1. RbAlTi2O6 (C2/c): r²SCAN m_e* 5.10 m₀
2. cobalt phosphosulphide (CoPS) (Pbca): r²SCAN m_e* 1.80 m₀
3. CaGa2I6 (R3): r²SCAN+rVV10 m_e* 1.20 m₀
4. C20H22N8Pd (P-1): r²SCAN+rVV10 m_e* 3.30 m₀